Computed values

| formula | space group | case | method | result |
|---|---|---|---|---|
| Sn4ZrHf3S16 | #10 | - | PBEsol | volume per atom 22.9 A^3/atom |
| bismuth telluroiodide (BiTeI) | #186 | atomically thin sheet, 2-layer | PBEsol+D3 | conduction-band effective mass 0.29 m_e |